First-principles data

When the recoil ejection of HfCl(OH2) from the surface of amorphous HfO2 with 6.7 OH per nm², then modified (added HCl: 3.3 per nm²) (kick along the outward normal to the group fragment of 1 Hf, 1 Cl, 1 O and 2 H as a whole, which has 5 Hf-O bonds to the surface and whose Hf lies 2.37 Å below the highest atom, 1.19 nm² cell at 0 K, one trajectory after a recoil of 11.6 eV, the departing fragment being the kicked atoms with any ligands that hung on them, less any that have broken away) is calculated with r2SCAN molecular dynamics (remark: may be off, as the trajectory didn't conserve energy well; a learned potential made the glass), the height gained by the departing fragment at t = 17.8 fs is 0.53 Å, the height gained by the departing fragment at t = 37.3 fs is 1.03 Å, the height gained by the departing fragment at t = 61.3 fs is 1.50 Å, the height gained by the departing fragment at t = 94.3 fs is 2.01 Å, the height gained by the departing fragment at t = 140.8 fs is 2.50 Å and the height gained by the departing fragment at t = 206.8 fs is 3.00 Å.